Calculated properties

According to DFT-r2SCAN, LiSmS2 (R-3m, no. 166) has an average electron effective mass of 0.47 m₀. According to DFT-r2SCAN, Pd6Ag2Sn (C2/m, no. 12) has a bulk resistivity times mean free path along the axis where the product is largest of 16.3 ×10⁻¹⁶ Ω m². At the DFT-HSE06 level, Na2CaNpCl8 (P2/m, no. 10) shows a calculated energy band gap of 3.07 eV. At the DFT-r2SCAN level, Sc5IrAu2 (Pbam, no. 55) shows a Sc 3d orbital occupancy per atom of 1.9, a centre of gravity of the occupied Sc 3d states with respect to the Fermi energy of -1.95 eV, an Ir 5d orbital occupancy per atom of 8.1, a centre of gravity of the occupied Ir 5d states with respect to the Fermi energy of -3.03 eV, an Au 5d orbital occupancy per atom of 9.5 and a centre of gravity of the occupied Au 5d states with respect to the Fermi energy of -5.23 eV.